[r²SCAN+rVV10] isolated slab with 6 metal-atom layers built from bulk P21/c ZrO2 in the (001) orientation, (2×1) slab cell, clean, 2 In-for-Zr substitution and 1 V_O per 54 Å² surface unit cell, dopants in the surface cation plane (remark: not checked against measurements): mean effective coordination number of In = 4.3, mean bond length of In = 2.079 Å, mean Bader charge of In = 1.89 e, shortest distance from In to In = 3.83 Å, shortest distance from In to O vacancy = 2.32 Å, mean change in the bond vectors far from the dopants = 0.03 Å